La6P5S in C2/m, yttrium substitutional on lanthanum (Y_La) (site 2 of 2), 1 in every 18 substituted; r2SCAN; substitution energy: 0.12 eV
InFe4Ta in F-43m, neutral indium on the tantalum site (In_Ta), 24-atom supercell, referenced to the pure elements; SevenNet-l3i5 (machine-learned potential); formation energy: 1.38 eV
zinc blende GaN in F-43m, gold substitutional on gallium (Au_Ga), 1 in every 16 substituted; PBEsol; theoretical widest gap near the Fermi level: 0.755 eV; theoretical gap between filled and empty levels: 0.000 eV [measured: undoped GaN (zincblende, F-43m): band gap 3.3 eV (0 K, direct)]
Sn3Pb3S4Se2 in P-1; r2SCAN; lattice constant a: 4.216 Å; lattice constant b: 8.441 Å; lattice constant c: 9.436 Å
SnTeS4 in P2/m, isolated sheet, N = 4 layers; HSE06+D3; mean distance to the nearest neighbour: 2.580 Å; height between the outermost atoms: 21.36 Å; mean spacing of the layers: 6.118 Å
MgHfZn, (100) film, about 8 Å thick; v2-sregTM; density of states within about 0.2 eV of the Fermi level: 0.702 states/eV per atom
InCoSc3 in P6_3/mmc; PET-OMat-S (machine-learned potential) (remark: without LO-TO splitting); highest zone-center phonon: 296 cm-1
Zr2Sc3N4 in R-3m, (10-11) surface, 8.3 Å thick layer; HSE06; density of states within about 0.2 eV of the Fermi level: 0.442 states/eV per atom
CuAgScY in P4mm, neutral silver on the yttrium site (Ag_Y), 32-atom supercell, referenced to the pure elements; r2SCAN; formation energy: 0.72 eV
Sr2Bi2O5 in P21/m, Mg substituting for Bi (site 1 of 2), 1 in 8; r²SCAN+D3(BJ); net spin moment of the cell: 1 μB; largest spin moment on one atom: 0.376 μB
InNaSeTe in Cc, bismuth substitutional on tellurium (Bi_Te), 1 in every 8 substituted; PBEsol; net spin moment of the cell: 1 μB; largest spin moment on one atom: 0.302 μB
CuPtZr4 in I422, (100) surface, 6.6 Å thick layer; PET-MAD-S 1.6 (machine-learned potential); surface energy: 1.87 J/m2
Ti6TeSe5 in Cmm2; r²SCAN+D3(BJ); density of states within about 0.4 eV of the Fermi level: 0.650 states/eV per atom; energy of mixing from TiTe and TiSe in the P4/nmm structure: 8.710 meV/atom
RbScIn2Cl6 in R3, neutral Cl interstitial, 30-atom cell, from the pure elements; HSE06 (remark: doubtful: it includes the strain energy of another functional's geometry); formation energy: -0.09 eV
La3Bi2Te in P-3m1; PBEsol; elastic constant C33: 75.47 GPa; elastic constant C44: 48.28 GPa; Poisson's ratio (Hill average): 0.277; longitudinal speed of sound in a polycrystal: 3.493 km/s; transverse speed of sound in a polycrystal: 1.940 km/s; elastic Debye temperature: 197.8 K
Mg3BN3 in P6_3/mmc, arsenic substitutional on magnesium (As_Mg) (4-fold site), 1 in every 18 substituted; PBEsol (remark: doubtful: the moment doesn't fit the electron count, so bands are partly filled on this k-mesh); net spin moment of the cell: 0.875 μB; largest spin moment on one atom: 0.101 μB